We ran RPBE on Ti substituting for Ni at the Σ5 (210)[001] symmetric tilt grain boundary in CsCl-type NiAl (1.36 solute atoms per nm²) (remark: not checked against measurements) and found that its segregation energy from the same sort of site in bulk NiAl (negative if bound) (most stable site) is -0.92 eV.